DFT results

## Ba$_3$GeI$_2$ (space group Fddd, #70)
r2SCAN+rVV10 results
energy separation between the two highest valence bands: 0.00 eV

## La4CoCl5 (space group C2/m)
r2SCAN+rVV10 results
elastic tensor component C$_{44}$: 24.6 GPa
elastic tensor component C$_{55}$: 13.8 GPa
elastic tensor component C$_{66}$: 18.4 GPa
elastic tensor component C$_{15}$: -3.2 GPa
elastic tensor component C$_{25}$: -10.0 GPa
elastic tensor component C$_{35}$: -12.3 GPa

## CaC2-type LuC2 (space group I4/mmm)
r2SCAN results
abs. cross section per particle volume (small sphere in water, 400–700 nm): 79 μm²/μm³
abs. cross section per particle volume (small sphere in water, 700–1350 nm): 0.96 μm²/μm³

## KGeH$_2$F$_8$ (space group P$\bar{1}$, #2)
r2SCAN shifted to the HSE06 gap results
static refractive index n(0): 1.46
electronic contribution to the dielectric constant: 2.14
index of refraction at 589 nm: 1.53
birefringence in the long-wavelength limit: 0.268
Δn at 589 nm: 0.375
Abbe no.: 6.2

## Rb$_6$SrBr$_8$ (space group R$\bar{3}$, #148)
r2SCAN+rVV10 results
average electron effective mass: 0.40 m_e

## Ti$_2$N$_2$S (space group P6$_3$/mmc, #194)
r2SCAN results
interband threshold energy E$_{ib}$: 1.10 eV
solar absorptance of an opaque sample: 61 %
daylight transmittance of a 10 nm film: 32 %
hyperbolic bandwidth: 0.00 eV
mean ε2 over 800–2500 nm (interband only, no Drude term): 0.94

## Mo$_2$RhPt$_5$ (space group Amm2, #38)
r2SCAN results
DOS(E$_F$): 0.66 per eV per atom

## K2MgCrF6 (space group I4/mmm)
r2SCAN+U results
ΔE$_f$: -3.23 eV per atom